Relaxed structures from a DFT study of an adatom of Cl on the Se face on free-standing monolayer MoSSe (Janus 2H)

They can include metastable forms and reference structures, such as a clean host or a free molecule. Learned potentials proposed many of the starting structures, and made any amorphous part.

A slab (ClMo36S36Se36, net moment 1 μB), relaxed in rev-vdW-DF2:
109
Lattice="19.416 0 0 -9.708 16.8147 0 0 0 19" pbc="T T F"
Cl 8.721 15.527 6.656
Se 0.001 1.874 9.093
Se 3.236 1.867 9.102
Se 6.47 1.869 9.102
Se 9.705 1.87 9.102
Se 12.94 1.871 9.102
Se 16.173 1.878 9.098
Se -1.62 4.672 9.097
Se 1.618 4.673 9.097
Se 4.853 4.671 9.1
Se 8.088 4.672 9.102
Se 11.323 4.672 9.102
Se 14.558 4.675 9.1
Se -3.238 7.475 9.099
Se -0.002 7.474 9.097
Se 3.235 7.474 9.098
Se 6.472 7.474 9.1
Se 9.706 7.475 9.102
Se 12.941 7.475 9.101
Se -4.855 10.276 9.099
Se -1.619 10.277 9.098
Se 1.616 10.277 9.097
Se 4.852 10.275 9.097
Se 8.091 10.277 9.101
Se 11.326 10.275 9.102
Se -6.472 13.079 9.098
Se -3.237 13.079 9.1
Se -0.002 13.079 9.099
Se 3.234 13.079 9.097
Se 6.468 13.075 9.093
Se 9.713 13.068 9.096
Se -8.078 15.881 9.097
Se -4.853 15.881 9.102
Se -1.621 15.882 9.101
Se 1.613 15.882 9.1
Se 4.843 15.882 9.098
Se 8.097 15.877 9.147
Mo 0.01 0.001 10.803
Mo 3.238 -0.002 10.812
Mo 6.471 0.001 10.81
Mo 9.705 0.001 10.809
Mo 12.939 0 10.809
Mo 16.164 0.01 10.813
Mo 1.614 2.806 10.805
Mo 4.852 2.804 10.809
Mo 8.088 2.804 10.809
Mo 11.323 2.804 10.809
Mo 14.559 2.807 10.809
Mo 17.797 2.801 10.804
Mo -3.238 5.606 10.806
Mo -0.001 5.606 10.804
Mo 3.235 5.606 10.806
Mo 6.47 5.606 10.808
Mo 9.706 5.606 10.809
Mo 12.941 5.607 10.809
Mo -4.855 8.408 10.807
Mo -1.619 8.408 10.805
Mo 1.617 8.408 10.804
Mo 4.853 8.408 10.806
Mo 8.088 8.409 10.809
Mo 11.325 8.408 10.809
Mo -6.472 11.21 10.807
Mo -3.237 11.21 10.806
Mo -0.001 11.21 10.805
Mo 3.234 11.21 10.804
Mo 6.468 11.212 10.805
Mo 9.71 11.209 10.812
Mo -8.091 14.013 10.807
Mo -4.854 14.012 10.807
Mo -1.619 14.013 10.807
Mo 1.616 14.013 10.806
Mo 4.854 14.014 10.804
Mo 8.094 14.004 10.802
S -0.001 1.869 12.338
S 3.232 1.87 12.341
S 6.47 1.87 12.343
S 9.705 1.87 12.343
S 12.941 1.87 12.342
S 16.177 1.874 12.344
S -1.618 4.671 12.337
S 1.616 4.673 12.338
S 4.851 4.673 12.342
S 8.087 4.673 12.343
S 11.324 4.673 12.343
S 14.561 4.674 12.341
S -3.236 7.474 12.34
S -0.001 7.474 12.338
S 3.234 7.475 12.339
S 6.469 7.475 12.341
S 9.706 7.475 12.343
S 12.944 7.475 12.342
S -4.854 10.276 12.341
S -1.618 10.276 12.339
S 1.617 10.276 12.338
S 4.851 10.277 12.338
S 8.086 10.278 12.341
S 11.328 10.276 12.342
S -6.473 13.079 12.34
S -3.236 13.078 12.341
S -0.001 13.078 12.34
S 3.236 13.079 12.336
S 6.471 13.079 12.338
S 9.71 13.079 12.344
S -8.09 15.879 12.344
S -4.853 15.879 12.343
S -1.619 15.88 12.342
S 1.614 15.88 12.341
S 4.848 15.881 12.344
S 8.089 15.881 12.34

A slab (ClMo36S36Se36, charge -1), relaxed in rev-vdW-DF2:
109
Lattice="19.416 0 0 -9.708 16.8147 0 0 0 19" pbc="T T F"
Cl 17.801 0.925 6.637
Se 0.002 1.869 9.088
Se 3.227 1.87 9.12
Se 6.47 1.869 9.121
Se 9.711 1.87 9.122
Se 12.954 1.87 9.121
Se 16.178 1.869 9.088
Se -1.618 4.666 9.104
Se 1.615 4.662 9.12
Se 4.851 4.669 9.125
Se 8.09 4.671 9.125
Se 11.329 4.669 9.126
Se 14.565 4.662 9.121
Se -3.236 7.471 9.115
Se -0.001 7.471 9.115
Se 3.235 7.47 9.121
Se 6.472 7.474 9.125
Se 9.707 7.473 9.125
Se 12.944 7.47 9.121
Se -4.855 10.275 9.117
Se -1.618 10.276 9.114
Se 1.619 10.276 9.117
Se 4.856 10.278 9.122
Se 8.089 10.279 9.126
Se 11.323 10.278 9.122
Se -6.474 13.079 9.115
Se -3.235 13.078 9.114
Se 0.001 13.079 9.114
Se 3.239 13.08 9.116
Se 6.478 13.085 9.122
Se 9.702 13.085 9.121
Se -8.094 15.883 9.104
Se -4.856 15.882 9.115
Se -1.617 15.882 9.117
Se 1.621 15.882 9.116
Se 4.858 15.883 9.105
Se 8.09 15.878 9.089
Mo 3.234 -0.002 10.82
Mo 12.947 -0.001 10.821
Mo 16.189 0.005 10.805
Mo 19.408 0.005 10.804
Mo 1.614 2.8 10.836
Mo 4.852 2.8 10.83
Mo 8.09 2.8 10.829
Mo 11.329 2.8 10.83
Mo 14.567 2.8 10.837
Mo 17.799 2.793 10.804
Mo -3.234 5.604 10.82
Mo -0.003 5.604 10.82
Mo 3.232 5.604 10.829
Mo 6.471 5.604 10.831
Mo 9.709 5.604 10.831
Mo 12.948 5.605 10.83
Mo -4.852 8.408 10.824
Mo -1.618 8.409 10.82
Mo 1.615 8.408 10.824
Mo 4.851 8.409 10.829
Mo 8.089 8.409 10.832
Mo 11.328 8.409 10.829
Mo -6.471 11.211 10.824
Mo -3.235 11.21 10.821
Mo -0.001 11.211 10.821
Mo 3.234 11.212 10.825
Mo 6.47 11.213 10.831
Mo 9.709 11.213 10.83
Mo -8.089 14.015 10.821
Mo -4.852 14.012 10.82
Mo -1.618 14.011 10.821
Mo 1.617 14.012 10.821
Mo 4.854 14.015 10.821
Mo 8.09 14.018 10.838
Mo -3.236 16.813 10.824
Mo 0.001 16.813 10.824
S -1.618 4.661 12.346
S -8.098 15.886 12.347
S 4.864 15.886 12.347
S -0.01 1.862 12.351
S 3.234 1.86 12.361
S 6.471 1.864 12.36
S 9.709 1.864 12.361
S 12.947 1.86 12.362
S 16.192 1.862 12.352
S 1.61 4.673 12.361
S 4.85 4.669 12.362
S 8.09 4.668 12.363
S 11.33 4.669 12.363
S 14.57 4.673 12.362
S -3.233 7.472 12.354
S -0.004 7.472 12.354
S 3.231 7.474 12.36
S 6.469 7.474 12.363
S 9.71 7.475 12.363
S 12.948 7.475 12.361
S -4.851 10.277 12.356
S -1.618 10.276 12.354
S 1.615 10.277 12.357
S 4.85 10.279 12.361
S 8.09 10.28 12.363
S 11.329 10.279 12.361
S -6.471 13.082 12.355
S -3.235 13.078 12.354
S 0 13.078 12.355
S 3.236 13.082 12.356
S 6.466 13.084 12.363
S 9.715 13.084 12.362
S -4.857 15.878 12.354
S -1.618 15.878 12.356
S 1.621 15.879 12.355
S 8.09 15.893 12.352
